With harmonic transition-state theory on optB88-vdW//rev-vdW-DF2, we obtain for Co–ligand bond breaking in Co(CH3N(CH2)CH2CH2N(CH3)CH3)Cl2* to produce CoCl2* + CH3N(CH2)CH2CH2N(CH3)CH3* on the Al/Co-terminated CoAl(110) slab (remark: the same calculation in rev-vdW-DF2 missed its lab check on barriers; the barrier may be too low, as DFT didn't follow the whole path) a log10(k_f/s⁻¹) at 200 °C of 5.4, a log10(k_f/s⁻¹) at 300 °C of 6.8, a log10(k_f/s⁻¹) at 400 °C of 7.8 and a 300 °C reverse rate constant per site at unit coverages, log10(k/s⁻¹) of 4.9. With harmonic transition-state theory on optB88-vdW//rev-vdW-DF2, we obtain for SiHCl* → SiH* + Cl* on Ru(0001) (remark: the same calculation in rev-vdW-DF2 missed its lab check on barriers; the barrier may be far too high, as the path may not begin at the reactant's lowest pose) a log10(k_f/s⁻¹) at 200 °C of 9.0, a log10(k_f/s⁻¹) at 300 °C of 9.6, a log10(k_f/s⁻¹) at 400 °C of 10.1 and a 300 °C reverse rate constant per site at unit coverages, log10(k/s⁻¹) of 6.2. With r²SCAN, we obtain for an O atom (bonded to 3 In; 3.15 Å from the defect) at an O vacancy (charge 0; the missing O was bonded to 3 In and 1 Zn; nearest metals Zn at 1.7 Å, In at 1.8 Å, In at 2.2 Å, In at 2.6 Å and Zn at 3.5 Å) in In-Ga-Zn oxide (amorphous, 2:1:1 metal atomic ratio) (remark: not checked against measurements; a learned potential made the glass; with the core hole its sign may differ) an initial-state oxygen 1s core-electron binding energy minus its mean value in the film without defects of -0.38 eV and an initial-state O 1s core-level binding energy shift relative to the same atom in the defect-free structure of 0.04 eV. Calculations on Ga-substituted m-phase Hf0.5Zr0.5O2 (P21/c) with a Ga cation fraction of 6.25% and a compensating O-vacancy fraction of 1.56% (clamped to the polar phase's (001) plane at -3% biaxial strain, in its own lowest orientation, one quasi-random Hf15Zr15Ga2O63 cell) with LDA (remark: not checked against measurements) yield a theoretical band gap (counting any defect levels) of 3.61 eV. With transition-state theory on optB88-vdW//r²SCAN+rVV10, we obtain for the reaction [C2H5O]* + Hf(NEtMe)4 → NEtMe* + [C2H5O]Hf(NEtMe)3 (Hf(NEtMe)4 = tetrakis(ethylmethylamido)hafnium) at a full inhibitor layer of ethanol (bound by EtOH → C2H5O* + ½ H2; 4.7 per nm²) on clean Cu(111) (1.48 nm² cell, gas at 10 Pa) (remark: not checked against measurements; a surface atom is drawn up, over an unknown barrier; with estimated vibrations) a −k_B d ln k_des/d(1/T) of the gaseous product at 250 °C of 0.94 eV and a decadic logarithm of the rate constant for release of the gaseous product from the surface in s⁻¹ at 250 °C of 10.0. Calculations on rock-salt yttrium monosulphide [Fm-3m, #225] (averaged over orientations, single crystal with fully diffuse surfaces) with RPBE + a Boltzmann size-effect model (remark: not checked against measurements; its bulk resistivity comes from a calculation that missed its lab check) yield a thin-film resistivity at 295 K and 5 nm thickness of 39.9 μΩ cm, a thin-film resistivity at 295 K and 10 nm thickness of 34.7 μΩ cm, a thin-film resistivity at 295 K and 20 nm thickness of 32.3 μΩ cm and a thin-film resistivity at 295 K and 50 nm thickness of 31.0 μΩ cm. With rev-vdW-DF2, we obtain for the reaction AlCpI2* → AlCpI* + I* on Al-terminated θ-CuAl2(001) (remark: this method missed its lab check; an adsorbate has partly split) a transition-state energy relative to the adsorbed reactant of 0.18 eV. With LC-ωPBE-D3(BJ)/SMD//B3LYP-D4 with no outer waters, we obtain for the ligand-exchange equilibrium [In(H2O)6]³⁺ + H2P2O7²⁻ ⇄ [In(H2P2O7)(H2O)5]⁺ + H2O in aqueous medium (ligand, in any protonation state: pyrophosphate) (remark: the same calculation in ωB97M-V/SMD missed its lab check; the method's mean absolute error on like measurements is 8.8 log units) a base-10 logarithm of the binding constant K at 25 °C of 18.2. Calculations on the first intermediate in the aqueous cleavage of the Si-O bond of Si(OH)3-OC2H5 (a cluster model of deposited SiO2) by HF2⁻ (3 further explicit waters, etchant at 1 mol/L, associative path; at this point: adduct) with B3LYP-D4/C-PCM yield a Si–O distance to the leaving group of 1.740 Å, a Si-F bond length (entering group) of 1.765 Å and an angle between the newly formed bond and the leaving-group bond of 177 °. Calculations on gaseous PH2(SiH3) (name: (silyl)phosphine) with ωB97M-V//ωB97X-D3(BJ) (remark: not checked against measurements) yield an ionization energy without geometry relaxation of 9.88 eV and an adiabatic ionisation energy of 9.00 eV. With transition-state theory on rev-vdW-DF2//r²SCAN+rVV10, we obtain for the reaction O-H* + HfCl4 → O-HfCl3* + HCl at a full inhibitor layer of butylphosphonic acid (bound by BuPO3H2 + OH* → PC4H10O3* + H2O; 3.4 per nm²), less one molecule per cell, on amorphous SiO2 with 4.1 OH per nm² (1.45 nm² cell, gas at 10 Pa) (remark: not checked against measurements; one patch of a glass that a learned potential made; the slab has a lower form; with estimated vibrations) a common logarithm of the forward reaction rate coefficient (per second, from the adsorbed state) at 250 °C of 1.7. With CCSD(T)//ωB97X-D3(BJ), we obtain for the gas-phase dissociation Ni(CO)(N2) → Ni(CO) + N2 (remark: not checked against measurements; some of this molecule's thresholds have a large triples correction) a bond dissociation energy at 0 K of 1.17 eV.